Computed values

Task: estimate the HSE06-D3(BJ)//r2SCAN+rVV10 result for the reaction In(CH3)3(g) → In(CH3)2* + CH3* (dissociative adsorption) at the two atoms of one dimer (bare Si and bare Si) on 2×1-reconstructed Si(001) with all other surface sites terminated by Cl (2.36 nm² cell) (remark: its k-points omit Γ, so the gap may be too wide).
Answer: calculated thin-slab band gap with surface states for the starting surface 1.56 eV, vacuum-aligned highest occupied eigenvalue of the initial slab -6.31 eV, E_LUMO of the slab vs. vacuum (before the step) -4.75 eV and calculated HOMO–LUMO gap of the thin slab with adsorbed reaction products (including surface states) 2.27 eV

Task: estimate the HSE06-D3(BJ)//r2SCAN+rVV10 result for the etch step (*NH)2(*O)SiF + HF(g) → (*NH)2SiF2 + *OH (HF breaking the Si-O back bond; NH in place of two of the site's O neighbours) on α-cristobalite SiO2(101) with 4.9 single silanols per nm² (1.63 nm² cell).
Answer: calculated electronic band gap of the thin slab prior to the step, with surface states included 6.77 eV, pre-reaction highest occupied energy level of the slab with respect to vacuum -8.09 eV, energy of the lowest unoccupied state of the initial slab, referenced to vacuum -1.32 eV, calculated gap between the highest occupied and lowest unoccupied levels of the thin slab at the TS, including surface states 6.62 eV and calculated HOMO–LUMO gap of the thin slab with the reaction products adsorbed, including surface states 6.76 eV